compound & case & method & remark & result \\
\hline
4H-polytype SiC, (0001) surface with bilayer steps, remaining dangling bonds terminated by H & reaction SiH3* → SiH2* + H* (decomposition of an adsorbed fragment; the group's H moves to a surface C atom that is two bonds from its site) at two neighbouring atoms of a step's edge (C-SiH3 and bare C), 2.62 nm² cell & r2SCAN+rVV10 & - & R(H-C) in the transition-state geometry, new bond 1.58 Å; TS bond length of the Si–H bond that is cleaved 1.75 Å; lower bound on ν‡ (imaginary mode, absolute value) 1490 cm^-1 \\
a-HfO2 (6.7 OH/nm²) & reaction O-H* + InMe3 → O-InMe2* + CH4 (InMe3 = trimethylindium), 1.19 nm² cell & r2SCAN+rVV10 & one patch of a glass that a learned potential made & H–C separation at the saddle point for the bond that forms 1.40 Å; In–O separation at the saddle point for the bond that forms 2.20 Å; dTS(O–H) of the bond cleaved in the reaction 1.23 Å; dTS(In–C) of the bond cleaved in the reaction 2.45 Å; lower limit on the imaginary-mode wavenumber at the TS 1109 cm^-1; ZPE correction to the transition-state energy, relative to the separated reactants -0.05 eV \\
hydroxylated (0001) surface of α-Al2O3 with a bridging OH density of 15.3 nm⁻² & reaction O-H* + O-ZnEt* → (O)2Zn* + C2H6 (later ligand exchange; following O-H* + ZnEt2 → O-ZnEt* + C2H6; the grafted Zn is bonded to one O and two OH of the surface), 1.37 nm² cell & r2SCAN+rVV10 & - & R(H-C) in the transition-state geometry, new bond 1.45 Å; R(Zn-O) in the transition-state geometry, new bond 2.00 Å; TS bond length of the O–H bond that is cleaved 1.23 Å; TS bond length of the Zn–C bond that is cleaved 2.19 Å; lower bound on ν‡ (imaginary mode, absolute value) 1311 cm^-1 \\
β-Si3N4(0001) with mixed NH2 (6.0 per nm²) and NH (6.0 per nm²) termination & reaction N-H* + HfCp(NMe2)3 → N-Hf(NMe2)3* + CpH (first ligand exchange), 1.50 nm² cell & r2SCAN+rVV10 & - & R(H-C) in the transition-state geometry, new bond 1.39 Å; R(Hf-N) in the transition-state geometry, new bond 2.20 Å; TS bond length of the N–H bond that is cleaved 1.39 Å; TS bond length r(Hf–C), shortest of 5 bonds broken in the reaction 2.87 Å; length of the longest of 5 scissile Hf–C bonds in the TS geometry 4.18 Å; lower bound on ν‡ (imaginary mode, absolute value) 1253 cm^-1 \\
hydroxylated (101) surface of α-cristobalite SiO2, 4.9 OH nm⁻², all single silanols & reaction O-H* + SiMe3(NEt2) → O-SiMe2(NEt2)* + CH4 (first ligand exchange), 1.63 nm² cell & r2SCAN+rVV10 & - & R(H-C) in the transition-state geometry, new bond 1.13 Å; R(Si-O) in the transition-state geometry, new bond 2.96 Å; TS bond length of the O–H bond that is cleaved 1.85 Å; TS bond length of the Si–C bond that is cleaved 2.49 Å; lower bound on ν‡ (imaginary mode, absolute value) 56 cm^-1 \\
Ir(111), with a quarter layer of O in fcc hollows (2×2) & reaction Pt(MeCp)Me3 → C9H15Pt* + H* (dissociative adsorption), 1.02 nm² cell & r2SCAN+rVV10 & - & TS bond length of the H–C bond that is cleaved 1.57 Å; lower bound on ν‡ (imaginary mode, absolute value) 865 cm^-1 \\
a-TiO2 (4.1 OH/nm²) & reaction O-H* + Hf(MeCp)2Me2 → O-Hf(MeCp)2Me* + CH4 (Hf(MeCp)2Me2 = dimethylbis(methylcyclopentadienyl)hafnium), 1.46 nm² cell & r2SCAN+rVV10 & one patch of a glass that a learned potential made & H–C separation at the saddle point for the bond that forms 1.35 Å; Hf–O separation at the saddle point for the bond that forms 3.21 Å; dTS(O–H) of the bond cleaved in the reaction 1.26 Å; dTS(Hf–C) of the bond cleaved in the reaction 2.38 Å; lower limit on the imaginary-mode wavenumber at the TS 1018 cm^-1; ZPE correction to the transition-state energy, relative to the separated reactants -0.01 eV \\
hydroxylated β-Ga2O3(010) with 5.8 terminal and 5.8 bridging OH/nm² & reaction O-GaMe2* + H2O → O-GaMe(OH)* + CH4 (co-reactant's ligand exchange; following O-H* + GaMe3 → O-GaMe2* + CH4; the grafted Ga is bonded to one O and one OH of the surface), 1.37 nm² cell & r2SCAN+rVV10 & - & R(H-C) in the transition-state geometry, new bond 1.34 Å; R(Ga-O) in the transition-state geometry, new bond 2.96 Å; TS bond length of the O–H bond that is cleaved 1.31 Å; TS bond length of the Ga–C bond that is cleaved 2.21 Å; lower bound on ν‡ (imaginary mode, absolute value) 1000 cm^-1 \\